DFT results

## the reaction SiICH2CHCH2* → CH2CHCH2* + SiI* on Co/Si-terminated CoSi2(110)
rev-vdW-DF2 results
d_TS(C-Si), breaking bond: 1.98 angstrom
imaginary frequency of the transition state (magnitude, rigid slab): 15 cm-1
q_ads(TS), net Bader charge: -0.70 e
zero-point energy correction to the forward activation energy: -0.05 eV

## Hf0.5Zr0.5O2:(Sr,Nb) in the polar Pca2₁ phase, on 6.25% and 12.5% of cation sites respectively, zero external stress, random alloy modelled by one Hf13Zr13Nb4Sr2O64 SQS
HSE06 on r²SCAN+rVV10 geometries results
remark: not checked against measurements
computed electronic band gap (counting any defect levels): 4.54 eV

## strontium oxide (space group Fm-3m), (110) cleavage
r2SCAN results
remark: this method missed its lab check; leaves out plastic flow and lattice trapping
minimum Griffith mode-I fracture toughness over crack-front directions: 0.55 MPa m^0.5
ideally brittle (Griffith) mode I toughness, maximised over crack front orientation: 0.56 MPa m^0.5

## ruthenium aluminide (space group Pm-3m), Zr_Ru, chemical potentials bounded by the elemental phases or spontaneous vacancy formation, competing compounds not considered
r2SCAN results
remark: not checked against measurements
solution energy of Zr under Ru-rich conditions, relative to bulk Zr: 0.38 eV
solution energy of Zr under Al-rich conditions, relative to bulk Zr: -1.04 eV

## H at an interstitial site in amorphous In-Ga-Zn oxide (In:Ga:Zn = 3:2:1 at. ratio), simulation cell of 174 atoms, sample ID 1
HSE06 (relaxed in HSE06) + transition-state theory with r²SCAN prefactors results
remark: a learned potential made the glass; the activation energy is too high, to judge by measurements
log10 D (cm²/s) at 100 °C, q = +1: -16.6
log10 D (cm²/s) at 200 °C, q = +1: -13.4
log10 D (cm²/s) at 300 °C, q = +1: -11.4
log10 D (cm²/s) at 400 °C, q = +1: -9.9

## amorphous Ga-Zn oxide (Ga:Zn = 1:2), O atom (bonded to 1 Ga and 3 Zn; 3.19 Å from the defect) at an O vacancy holding one H (charge +1; as H on metal; the missing O was bonded to 4 Zn; nearest metals Zn at 1.7 Å, Zn at 2.0 Å, Zn at 2.2 Å, Zn at 2.7 Å and Zn at 3.2 Å)
HSE06 on r²SCAN geometries results
remark: such values missed their lab check; a learned potential made the glass
¹⁷O quadrupole coupling constant (C_Q): 3.30 MHz

## Ga2O3(010) (β phase) with a fluorinated surface of 2.9 terminal and 8.7 bridging F per square nanometre, etch step *GaF3 + HCl(g) → *GaF3-Cl + H (on 1 O), where Cl is shared with Ga (HCl splitting its H-Cl bond), 1.37 nm² supercell
rev-vdW-DF2//r²SCAN+rVV10 results
remark: not checked against measurements; the surface is metastable, as it has a lower form
reaction barrier measured from the adsorbed initial state: 1.39 eV
transition-state energy relative to the separated reactants: 0.78 eV

## iridium (space group Fm-3m), Mg randomly substituted for Ir, N_defects/N_sites = 5.8/100
PBEsol results
density: 21.4 g/cm³
volume dilatation referred to a perfect lattice of as many sites (uncertain by no less than 0.5 percentage points): 0.4 %